Computed values

Compound, Case, Theory, Remark, "Local magnetic moment on the As atom in charge state 0, within its PAW sphere [μB]", "Local magnetic moment on the As atom in charge state -2, within its PAW sphere [μB]", "Local magnetic moment on the As atom in charge state -4, within its PAW sphere [μB]"
α-CaF2, As-for-Ca substitution, r2SCAN, this charge state isn't settled, 0.49, 0.40, 0.40